First-principles data

| compound | space group | system | theory | energy difference ΔE with respect to the C2 ordered configuration [meV atom⁻¹] |
|---|---|---|---|---|
| SnGeTe2 | C2/m | C2/m order | MACE-MPA-0 (machine-learned potential) | 5.140 |